Calculated properties

Sr₂Hg₄CdTl (R-3m, rhombohedral) / PBE (remark: without LO-TO splitting) / ω_max(Γ) 107 cm^-1
AuSb₄ (C2/c, monoclinic) / TPSS / calculated bandgap energy 0.00 eV